Calculated properties

CaPbZr2O6 in No. 121, on the lattice of SrPbZr2O6; r2SCAN meta-GGA; mean distance to the closest neighbouring atom 2.202 Å; mean distance d_avg of the 8 nearest atoms from the Ca site 2.690 Å